DFT results

Ta2NbMoP4 in P3m1 | PET-MAD-S 1.6 (machine-learned potential) | bulk modulus: 172 GPa
Sr3AlO in Pm-3m | hybrid DFT (HSE06) | volume: 27.7 Å³/atom
InGaSbP in Cm | DFT (r2SCAN) | volume: 27.0 Å³/atom
CoCuAu8 in Cmmm | PET-OMat-S (machine-learned potential) (remark: not the ground state; doubtful: it relaxed to a cell whose proportions differ from the given one's by over 8%; without LO-TO splitting) | highest zone-center phonon frequency: 187 cm-1
bismuthinite (Bi2S3) in Pnma, -0.75% biaxial strain in the (100) plane | rVV10 | energy relative to the unstrained cell: 0.737 meV/atom | mean in-plane stress, positive in tension: -0.610 GPa
Ni2PdS4 in Cmmm, at p = 6 GPa | DFT-PBEsol | density of states within about 0.2 eV of the Fermi level: 0.574 states/eV per atom
In2Ga5AlAs8 in P3m1 | PET-MAD-S 1.6 (machine-learned potential) | formation energy: -0.42 eV/atom
NbIr in P4/mmm, -1.5% uniaxial strain along [100] | SCAN | density of states within about 0.2 eV of the Fermi level: 0.773 states/eV per atom | mean Fermi velocity: 6.399 10⁵ m/s
LiSrP in P-6m2, -1.2% biaxial strain in the (11-20) plane | CHGNet 0.3.0 (machine-learned potential) (remark: without LO-TO splitting) | highest zone-center phonon frequency: 376 cm-1
Ca2CdSeO6 in R-3 | hybrid DFT (HSE06) | theoretical band gap: 3.32 eV
SrCa2Au3 in P4/mmm | hybrid DFT (HSE06) | formation energy: -0.69 eV/atom
MgGa2GeN4 in I-42m | PET-OMat-S (machine-learned potential) | volume: 11.9 Å³/atom
In4AlSb3P2 in Cm, (001)-plane biaxial strain: +1%, cell clamped out of plane | r2SCAN+D4 | energy relative to the unstrained cell: 2.293 meV/atom | mean in-plane stress, positive in tension: 1.214 GPa
Cu3In2GaO6 in C2/m | DFT (r2SCAN) | formation energy: -1.37 eV/atom
Ba2Ag2Al in Immm | DFT (r2SCAN) | density of states within about 0.2 eV of the Fermi level: 0.674 states/eV per atom
Cs2LiIrO6 in Fm-3m | BLYP (remark: doubtful: it includes the strain energy of another functional's geometry) | formation energy: -1.05 eV/atom
Ba3AlN3 in P6_3/m | hybrid DFT (HSE06) | theoretical smallest direct gap: 1.223 eV
ZrVBr6 in P-31m, at p = 3 GPa | DFT (LDA) | largest spin moment on one atom: 2.137 μB
CrMn2Pd in Fm-3m | MACE-MPA-0 (machine-learned potential) (remark: doubtful: the cell is unstable against strain in DFT) | longitudinal speed of sound in a polycrystal: 5.051 km/s | transverse speed of sound in a polycrystal: 2.550 km/s | elastic Debye temperature: 353.9 K
CoMgSb in F-43m | DFT-PBEsol | density of states within about 0.2 eV of the Fermi level: 0.891 states/eV per atom | mean Fermi velocity: 4.463 10⁵ m/s | shear modulus (Hill average): 48.41 GPa | Young's modulus (Hill average): 124.8 GPa | elastic constant C11: 169.6 GPa | elastic constant C12: 63.40 GPa
SrSnS3 in C2/m | AM05 | volume: 24.2 Å³/atom
Mg4ZnCdS6 in C2/m | DFT-PBEsol | hole mass (harmonic mean over directions): 0.808 m_e | shear modulus (Hill average): 47.33 GPa | Young's modulus (Hill average): 119.0 GPa | Poisson's ratio (Hill average): 0.257 | longitudinal speed of sound in a polycrystal: 6.267 km/s
MgY2Cu in Cmmm | vdW-DF3-opt1 | volume: 23.4 Å³/atom
La5Ag in P4/mmm | PET-OMat-S (machine-learned potential) | shear modulus (Hill average): 15.20 GPa | Young's modulus (Hill average): 38.30 GPa | elastic constant C11: 46.79 GPa | elastic constant C12: 12.83 GPa | elastic constant C13: 21.36 GPa | elastic constant C33: 34.63 GPa